Crystal	Symmetry	Case	Theory	Result
PdPt5B2	No. 71	-	HISS	volume per atom 13.3 Å^3/atom
Au5In2Sn	No. 139	-	PET-OMat-S (machine-learned potential)	enthalpy of formation -0.09 eV/atom
Zr3B2	No. 127	-	DFT (r2SCAN)	elastic stiffness c33 218.3 GPa; elastic stiffness c44 94.49 GPa; Voigt-Reuss-Hill Poisson ratio ν_VRH 0.279; longitudinal acoustic velocity (polycrystalline average) 6.239 km/s; S-wave velocity of the polycrystalline material 3.452 km/s; Debye temperature from elastic wave velocities 462.4 K
K2NaLaF6	No. 87	+1.5% isotropic strain within the (001) plane	SevenNet-l3i5 (machine-learned potential)	strain-induced change in total energy 1.124 meV atom⁻¹; average in-plane normal stress (+ tensile, − compressive) 0.625 GPa
SiSb	No. 160	-	rVV10	bulk modulus K 31 GPa
NbRu5Ge4	No. 123	-	WC	theoretical energy gap 0.00 eV
W2CoPt4Cu	No. 123	-	DFT-PBEsol	density of states within about 0.2 eV of the Fermi energy 1.201 states/eV per atom; spin polarization around the Fermi energy 2.72 %; largest atomic spin magnetic moment 1.219 μB
BaAsP2	No. 2	-	PET-OMAD-S (machine-learned potential)	volume per atom 25.0 Å^3/atom